Computed values

Task: estimate the G₀W₀@r²SCAN, before the exciton result for LiGaSe2 in Pna21.
Answer: calculated E$_g$ (G0W0, no excitonic correction) 3.78 eV

Q: What does r²SCAN+rVV10 give for trigonal MoTeSe in P$\bar{3}$m1, #164?
A: The E$_{exfol}$ is 23.1 meV/Å².

Q: What does HSE06 give for triclinic Zr$_{15}$VO$_{32}$ in P1, #1?
A: The calculated band gap is 3.33 eV.

Task: estimate the r²SCAN result for rhombohedral Zr$_2$AsSe (01$\bar{1}$5) in R3m, #160.
Answer: surface energy σ 0.69 J/m²

Task: estimate the r²SCAN result for trigonal Mg$_2$In$_7$ (2$\bar{1}$$\bar{1}$1) in P$\bar{3}$1m, #162.
Answer: surface energy σ 0.37 J/m²

Q: What does r²SCAN give for monoclinic Zn$_5$In$_2$S$_8$ in P2, #3 (temperature: 300)?
A: The largest principal value of the r2SCAN BTE lattice thermal conductivity tensor at 300 K is 9.67 W/m-K, the average lattice thermal conductivity κ$_L$ at 300 K without isotope scattering (Boltzmann transport equation, r2SCAN) is 8.91 W/m-K, the Γ$_{4ph}$/Γ$_{total}$ of heat-carrying phonons at 300 K (r2SCAN, BTE) is 10.0 %, the cutoff MFP giving half of the total lattice thermal conductivity at 300 K by the BTE with the r2SCAN meta-GGA is 180.6 nm, the lattice thermal conductivity along the a axis at 300 K from the Boltzmann transport equation with r2SCAN is 9.65 W/m-K and the b-axis κ$_l$ at T = 300 K obtained by solving the BTE with the r²SCAN functional is 7.51 W/m-K.

Task: estimate the PBEsol result for the (331) surface of Cu in Fm-3m.
Answer: surface energy σ 1.90 J/m²
In the lab, Cu (Fm-3m) shows a mean surface energy of 1.72 J/m² (polycrystal).

Q: What does r²SCAN+rVV10 give for chalcopyrite magnesium silicon phosphide (102)?
A: The surface energy σ is 1.03 J/m².

Task: estimate the r²SCAN result for rhombohedral Ra$_3$Cr$_2$S$_6$ in R$\bar{3}$c, #167 (remark: without scattering by spins).
Answer: lattice thermal conductivity along the a axis at 300 K from the Boltzmann transport equation with r2SCAN 1.50 W/m-K, b-axis κ$_l$ at T = 300 K obtained by solving the BTE with the r²SCAN functional 1.50 W/m-K, c-axis lattice thermal conductivity at 300 K from the Boltzmann transport equation with r2SCAN 2.84 W/m-K, average lattice thermal conductivity κ$_L$ at 300 K without isotope scattering (Boltzmann transport equation, r2SCAN) 1.95 W/m-K and largest principal value of the r2SCAN BTE lattice thermal conductivity tensor at 300 K 2.84 W/m-K

Task: estimate the r²SCAN, of the electrons alone, at long wavelengths result for orthorhombic BaPbSi$_2$O$_6$ in Cmcm, #63.
Answer: birefringence δ 0.075 and index of refraction 1.787

Q: What does r²SCAN give for BaGeTeO6 in P312 (temperature: 300)?
A: The c-axis lattice thermal conductivity at 300 K from the Boltzmann transport equation with r2SCAN is 4.56 W/m-K.

Task: estimate the r²SCAN result for 1T-PtSe2 in P-3m1.
Answer: width of the photon-energy range with indefinite permittivity 0.00 eV, CIELAB chroma C*$_{ab}$ 5, L* colour parameter 79, redness (a*) 0.00, CIELAB b* -5 and smallest eigenvalue of the plasma frequency tensor 1.91 eV

Task: estimate the r²SCAN result for hexagonal Re$_2$N in P6$_3$/mmc, #194.
Answer: calculated density 18.74 g/cc, E$_{coh}$ 6.68 eV/atom and total density of states (TDOS) at E$_F$ 0.33 per eV per atom

Q: What does r²SCAN give for tetragonal ThIr$_2$Si$_2$ in P4/nmm, #129?
A: The volume is 17.3 Å³/atom.

Q: What does r²SCAN, for the best-conducting or the mean polarisation give for orthorhombic PrPdGeSi in Cmcm, #63?
A: The E$_{pl}$ of the lowest plasmon mode (best-conducting or average polarization) is 13.33 eV.

Task: estimate the r²SCAN+rVV10 result for monoclinic BaSr(O$_2$)$_2$ in C2/m, #12.
Answer: ΔH$_f$ -2.13 eV/atom

Q: What does r²SCAN+rVV10 give for AgCuAl2Te4 in I-4?
A: The B$_0$ is 54 GPa.

Q: What does HSEsol, of the electrons alone, at long wavelengths give for monoclinic Ge$_2$TeSe in Pm, #6?
A: The birefringence δ is 0.462 and the index of refraction is 5.049.

Q: What does r²SCAN give for NiAs-type IrSn (10$\bar{1}$0)?
A: The surface energy σ is 1.32 J/m².

Q: What does r²SCAN give for tetragonal barium molybdate?
A: The ΔH$_f$ is -2.77 eV/atom.
Experiment gives it a formation enthalpy of -368.5 kcal/mol (298 K).

Q: What does phonons alone in r²SCAN, at 300 K give for tetragonal YZr$_2$Ru$_3$ in P4/mmm, #123?
A: The conduction-electron mean free path at 300 K calculated with r2SCAN plus any correction for spin-orbit interaction is 34.5 nm and the phonon-limited electrical resistivity at 300 K is 4.53 μΩ-cm.

Task: estimate the r²SCAN result for cubic LiRu$_2$Si (110) in Fm$\bar{3}$m, #225.
Answer: surface energy σ 1.94 J/m²

Task: estimate the r²SCAN+rVV10 result for monoclinic sodium zinc orthosilicate (010) in Pc, #7.
Answer: ionization potential (IP) 5.43 eV

Task: estimate the MPB, on r²SCAN with the gap of HSE06 result for tetragonal Tl$_2$ZnSnTe$_4$ in I$\bar{4}$2m, #121 (remark: the shortest wavelength that was tried).
Answer: minimum wavelength for anomalous GVD in a waveguide 1375 nm

Q: What does r²SCAN+U give for tetragonal BaMg$_2$V$_2$O$_8$ in I4$_1$/acd, #142?
A: The B$_0$ is 93 GPa.

Task: estimate the HSE06 result for tetragonal CuMg$_3$O$_4$ in I4/mmm, #139.
Answer: calculated min. direct gap 1.88 eV

Q: What does r²SCAN give for CaMn4Al8 in I4/mmm?
A: The ΔH$_f$ is -0.29 eV/atom.

Task: estimate the r²SCAN, of the electrons alone, at long wavelengths result for orthorhombic AlTa$_2$O$_6$ in Cmmm, #65.
Answer: index of refraction 2.889 and birefringence δ 0.785

Q: What does G₀W₀@r²SCAN give for TiSnO4 in Cmmm?
A: The calculated E$_g$^dir (G0W0, no excitonic effects) is 3.70 eV.

Task: estimate the r²SCAN result for rhombohedral Sr$_3$Cr$_2$S$_6$ in R$\bar{3}$c, #167.
Answer: max. atomic moment 2.77 Bohr magnetons, magnetic polarization J 0.00 T and energy by which FM order is favored over the best competing order -31 meV per magnetic atom

Q: What does r²SCAN give for hexagonal Hf$_5$ZnSb$_3$ in P6$_3$/mcm, #193?
A: The maximum phonon frequency ω$_{max}$ at the Gamma point (no NAC) is 214 cm⁻¹.

Q: What does r²SCAN give for tetragonal LaOsSi$_3$ in I4mm, #107?
A: The modulus of elasticity in shear is 70 GPa and the Young's modulus of elasticity is 176 GPa.